Computed values

At the r2SCAN level, Mo₂NiRu in Pmmn shows a magnetization M of 0.0 μ_B/atom.